First-principles data

- Nb3TiC2Ge2 in P3m1: r2SCAN+SOC density of states within about 0.2 eV of the Fermi level 0.464 states/eV per atom